Q: What does PBEsol give for the (001) facet of orthorhombic In2AuYb (space group Cmcm, #63) (3.8 Å thick)?
A: The surface energy is 1.06 J/m².